Task: estimate the HSEsol result for the β-Li3Sb (110) surface (film 13.9 angstroms in thickness).
Answer: electron affinity 2.66 eV
As measured, Li3Sb (hexagonal, P63/mmc) has an electron affinity of 2.9 eV (n-type).

Task: estimate the DFT-PBEsol result for the InAlN2 (11-20) surface in P3m1 (film 8.3 angstroms in thickness).
Answer: electron affinity 4.35 eV

Q: What does DFT-PBEsol give for the InAl3As4 (010) surface in Cm (film 6.1 angstroms in thickness)?
A: The electron affinity is 4.98 eV.

Q: What does DFT-PBEsol give for a (110) film of BN (about 8 Å thick)?
A: The electron affinity is 4.26 eV.